First-principles data

Q: What does harmonic transition-state theory on r2SCAN+rVV10//rev-vdW-DF2 give for SiHBr* → SiH* + Br* on Mo(111) (remark: the same calculation in rev-vdW-DF2 missed its lab check on barriers; no saddle, as the path falls straight to the products; a reactant or product has no intact minimum; further bonds break past the saddle)?
A: The log10 k_b (s⁻¹ per site, unit coverages) at 300 °C is -10.4.